Calculations on the reaction Sn-O + H2O → Sn-OH + H-O of one molecule with one Sn-O bond in a-ZnSnO3 (at one 2.29 Å bond picked for a low product, with the attacked Sn bonded to 6 O, and the leaving O to 2 Zn and 2 Sn at angles of 97°, 102° and 133° to the bond, with the molecule beside it, before it reacts) with r²SCAN+rVV10 (remark: a learned potential made the glass) yield a Bader atomic charge Q of the attacked tin centre of 2.56 e, a partial charge (Bader) on the leaving O of -1.26 e, a partial charge (Bader) on the molecule's O of -1.34 e and a Bader charge on the transferred H atom of 0.67 e.